Simulation summary

| crystal | case | theory | theoretical band gap [eV] |
|---|---|---|---|
| ZnAl2O4 spinel | -0.8% (001) biaxial strain | PBE+D3(BJ) | 3.89 |